DFT results

Crystal; Symmetry; Method; Result
BaMnF4; I41/amd, tetragonal; r²SCAN+U; "⟨q_Bader⟩(Ba) 1.75 e; ⟨q_Bader⟩(Mn) 1.59 e; ⟨q_Bader⟩(F) -0.83 e"
Mn3TeO8; Cmc21, orthorhombic; r²SCAN+U; "⟨q_Bader⟩(Mn) 1.90 e; ⟨q_Bader⟩(Te) 3.41 e; ⟨q_Bader⟩(O) -1.14 e"